Computed values

HISS run on interstitial O near the interface of amorphous Al2O3 on amorphous SiO2, 2.6 Å into the amorphous Al2O3 from interface 1, bonded to 1 Al + 1 Si at charge +1, bonded to 1 Al + 1 Si at charge -2 (remark: one site in one model; shallow levels aren't counted; includes a wider rearrangement of the stack; the defect moves or rebonds away from this site; its depth differs with its charge) finished: stable charge with the Fermi level at the VBM of amorphous Al2O3 = 1 e, stable charge with the Fermi level at the CBM of amorphous Al2O3 = -2 e